Computed values

According to PBEsol, an SnS-type monolayer of SnTe (at +4% strain along the armchair axis with the other axis held, in a form that is relaxed from a start with the two planes slid opposite ways, and the metals close together between the chalcogens, on the polar form's lattice) (remark: not checked against measurements) has an energy relative to the polar form of 184.60 meV per 4-atom cell. According to r2SCAN, single layer Pb2SeTe of SnS type (upper: Pb and Se, lower: Pb and Te) (in a form with the polar displacement along the diagonal, on its own relaxed lattice) (remark: not checked against measurements) has an energy relative to the polar form of 3.93 meV per 4-atom cell. At the LDA level, an SnS-type monolayer of SnSiS2 (Si and S above, Sn and S below) (in a form that is relaxed from a start with the two planes slid opposite ways, and the metals close together between the chalcogens, on the polar form's lattice) (remark: not checked against measurements; the gap closes away from the polar form, so it's sensitive to the k-mesh) shows an energy relative to the polar form of -220.73 meV per 4-atom cell.